Computed values

bare Ru(0001), reaction Hf(NMe2)4 → C8H23HfN4* + H* (by C-H scission; Hf(NMe2)4 = tetrakis(dimethylamido)hafnium) at a full inhibitor layer of 1,3-diisopropylimidazol-2-ylidene (bound by IiPr → C9H15N2* + ½ H2; 1.9 per nm²), less one molecule per cell,, 1.57 nm² cell
functional: r2SCAN+rVV10
reacting C–H bond distance at the saddle point: 1.44 Å
reacting H–Ru bond distance at the saddle point: 1.69 Å
reacting C–Ru bond distance at the saddle point: 2.27 Å